Formula & Space group & Method & Reflectance (450 nm) [%] & Reflectance (550 nm) [%] & Reflectance (633 nm) [%] & Reflectance (650 nm) [%] \\
\hline
Mn$_{4}$CrTa & F$\bar{4}$3m, no. 216 & DFT (r2SCAN) & 56 & 58 & 57 & 57 \\
Pd6Ag2S & Fm-3m & DFT (r2SCAN) & 41 & 41 & 44 & 46 \\
Sn$_{3}$Zn$_{3}$Sc$_{2}$ & Pmmm, no. 47 & DFT (r2SCAN) & 62 & 68 & 67 & 66 \\
Bi$_{4}$In$_{3}$Ba & C2/m, no. 12 & r²SCAN+rVV10 & 64 & 65 & 67 & 67 \\
LaI2 & I4/mmm & r²SCAN+rVV10 & 13 & 13 & 15 & 16 \\
Cu$_{4}$YLa$_{3}$ & P4/mmm, no. 123 & DFT (r2SCAN) & 54 & 45 & 50 & 51 \\
GaPtMg$_{2}$ & P6$_{3}$/mmc, no. 194 & DFT (r2SCAN) & 52 & 54 & 52 & 52 \\
Au$_{3}$CuBa$_{4}$ & Pmm2, no. 25 & DFT (r2SCAN) & 33 & 42 & 55 & 57 \\
ZrTiGa6 & P4/mmm & DFT (r2SCAN) & 57 & 52 & 54 & 55 \\
Ta$_{3}$CAs & Cmcm, no. 63 & DFT (r2SCAN) & 49 & 48 & 52 & 54 \\
SnPd$_{3}$Mg & C2/c, no. 15 & DFT (r2SCAN) & 41 & 53 & 64 & 65 \\
Bi2Cu2InO4Se2 & I4/mmm & r²SCAN+rVV10 & 24 & 22 & 21 & 21 \\
Sr$_{4}$As & Pm$\bar{3}$m, no. 221 & r²SCAN+rVV10 & 38 & 35 & 32 & 33 \\
SnHfCuS$_{3}$ & Pmma, no. 51 & r²SCAN+rVV10 & 38 & 31 & 30 & 31 \\
AlPt$_{8}$ & I4/mmm, no. 139 & DFT (r2SCAN) & 63 & 69 & 70 & 71 \\
GaPdCoHf & F$\bar{4}$3m, no. 216 & DFT (r2SCAN) & 42 & 47 & 43 & 44 \\